When TaRuCo in P6_3/mmc is calculated with hybrid DFT (HSE06), the density of electronic states g(E) within roughly 0.2 eV on either side of the Fermi level is 0.365 states/eV per atom, the Hill-averaged shear modulus G_H is 132.0 GPa, the E_VRH is 344.1 GPa, the second-order elastic constant C11 is 519.2 GPa, the second-order elastic constant C12 is 205.1 GPa and the second-order elastic constant C13 is 169.7 GPa.
When Ru2ZnAl3 in Cmmm is calculated with DFT (LDA), the density of electronic states g(E) within roughly 0.2 eV on either side of the Fermi level is 0.354 states/eV per atom.
When CaGaN in P4/nmm is calculated with HSE12s, the density of electronic states g(E) within roughly 0.2 eV on either side of the Fermi level is 0.118 states/eV per atom.
We ran vdW-DF-cx on LaZrCo2Ge2 in P-3m1 and found that its density of electronic states g(E) within roughly 0.2 eV on either side of the Fermi level is 0.650 states/eV per atom.